NiCu (Pm-3m); RPBE; mean Fermi velocity ⟨v$_{F}$⟩ 2.174 10⁵ m/s; maximum site-projected spin moment 0.168 μ_B
Ga$_{3}$Li (Pm-3m), -2.4% biaxial strain in (111), no Poisson relaxation; DFT (PBE) (remark: doubtful); mean Fermi velocity ⟨v$_{F}$⟩ 12.09 10⁵ m/s
VMoN$_{2}$ (P4/mmm); DFT-LDA (remark: doubtful); mean Fermi velocity ⟨v$_{F}$⟩ 3.991 10⁵ m/s
WCoSi$_{2}$ (P4/mmm); r2SCAN meta-GGA (remark: doubtful); mean Fermi velocity ⟨v$_{F}$⟩ 3.926 10⁵ m/s
ordered Hf$_{0.5}$Zr$_{0.5}$N (P-6m2); DFT-LDA (remark: doubtful); mean Fermi velocity ⟨v$_{F}$⟩ 4.873 10⁵ m/s
InBi (P4/nmm); DFT (PBE) (remark: doubtful); mean Fermi velocity ⟨v$_{F}$⟩ 6.651 10⁵ m/s
MnGeN$_{2}$ (P3m1), +2% biaxial strain in (0001), no Poisson relaxation; DFT (PBE) (remark: not the ground state); mean Fermi velocity ⟨v$_{F}$⟩ 2.775 10⁵ m/s; maximum site-projected spin moment 3.020 μ_B; mean in-plane stress (negative in compression) 0.889 GPa; vs experiment: unstrained MnGeN2 (phase not stated): ordered moment 4.8 μB (for Mn, 4.2 K)
Fe$_{3}$Cu (Cmmm); DFT (PBEsol) (remark: doubtful); mean Fermi velocity ⟨v$_{F}$⟩ 2.546 10⁵ m/s
hexagonal WN (P-6m2), +2% (0001) biaxial strain; r2SCAN meta-GGA; mean Fermi velocity ⟨v$_{F}$⟩ 7.057 10⁵ m/s
rock salt AgF (Fm-3m); revPBE; mean Fermi velocity ⟨v$_{F}$⟩ 2.130 10⁵ m/s
CoCu (Pmmn); RPBE (remark: doubtful); mean Fermi velocity ⟨v$_{F}$⟩ 3.077 10⁵ m/s
OsSi (Pm-3m); DFT (PBE); mean Fermi velocity ⟨v$_{F}$⟩ 8.748 10⁵ m/s; ħω_p (directional average) 6.217 eV; orientation-averaged ρλ product 15.27 10⁻¹⁶ Ω m²